{"formula": "Cd2MgSSe2(100) surface", "sg": "Cmc21", "xc": "r2SCAN+rVV10", "ionization energy [eV]": 6.53}
{"formula": "Ba2TiO4 (barium orthotitanate)", "sg": "I4/mmm", "case": "(001) surface", "xc": "r2SCAN", "ionization energy [eV]": 3.36}
{"formula": "HgSeTl(100) surface", "sg": "P21/c", "xc": "r2SCAN", "ionization energy [eV]": 4.25}
{"formula": "LiNbNiO4(110) surface", "sg": "P4322", "xc": "r2SCAN", "ionization energy [eV]": 5.66}
{"formula": "NiO2Rb2(110) surface", "sg": "I4/mmm", "xc": "r2SCAN+U", "ionization energy [eV]": 4.41}
{"formula": "AsBeCsO4(110) surface", "sg": "Pna21", "xc": "r2SCAN", "ionization energy [eV]": 5.52}
{"formula": "Cs2HgSnTe4(110) surface", "sg": "I-42m", "xc": "r2SCAN+rVV10", "ionization energy [eV]": 3.23}
{"formula": "Ga2SiS", "sg": "I-42d", "case": "(110) surface", "xc": "r2SCAN", "ionization energy [eV]": 5.34}
{"formula": "Ge5TeSe4", "sg": "R3m", "case": "(11-20) surface", "xc": "r2SCAN+rVV10", "ionization energy [eV]": 5.01}
{"formula": "Cd2Si2SbAs3", "sg": "C2", "case": "(30-1) surface", "xc": "r2SCAN+rVV10", "ionization energy [eV]": 5.07}
{"formula": "6H-Ba3NiO9Ru2(10-10) surface", "xc": "r2SCAN", "ionization energy [eV]": 3.85}
{"formula": "monoclinic lithium metazirconate(10-1) surface", "sg": "C2/c", "xc": "r2SCAN", "ionization energy [eV]": 5.35}
{"formula": "CdZnS2", "sg": "I-42d", "case": "(102) surface", "xc": "r2SCAN", "ionization energy [eV]": 6.27}
{"formula": "NaTaN2", "sg": "I-42d", "case": "(101) surface", "xc": "r2SCAN", "ionization energy [eV]": 3.66}
{"formula": "Mo2O36Sc18Se(0001) surface", "sg": "P-3", "xc": "r2SCAN", "ionization energy [eV]": 6.99}
{"formula": "wurtzite CdS", "sg": "P63mc", "case": "(21-30) surface", "measured": "CdS (P63mc): ionisation energy = 7.21 eV", "xc": "r2SCAN+rVV10", "ionization energy [eV]": 6.32}
{"formula": "K2TiO3", "sg": "Cmcm", "case": "(110) surface", "xc": "r2SCAN+rVV10", "ionization energy [eV]": 3.04}
{"formula": "K2OS3U(101) surface", "sg": "Pnma", "xc": "r2SCAN", "ionization energy [eV]": 4.26}
{"formula": "LiTaO2", "sg": "P63/mmc", "case": "(0001) surface", "xc": "r2SCAN+rVV10", "ionization energy [eV]": 1.87}
{"formula": "Bi4O8Sr(10-1) surface", "sg": "P-1", "xc": "r2SCAN", "ionization energy [eV]": 4.67}
{"formula": "Cu5SiO4", "sg": "P21/c", "case": "(10-2) surface", "xc": "r2SCAN", "ionization energy [eV]": 5.48}
{"formula": "MgBr2 (magnesium bromide)", "sg": "P-3m1", "case": "(0001) surface", "xc": "r2SCAN+rVV10", "ionization energy [eV]": 7.73}
{"formula": "Gd2O5Zr(11-2) surface", "sg": "C2/c", "xc": "r2SCAN", "ionization energy [eV]": 6.22}
{"formula": "Zn2TaN3", "sg": "Pmc21", "case": "(010) surface", "xc": "r2SCAN+rVV10", "ionization energy [eV]": 4.89}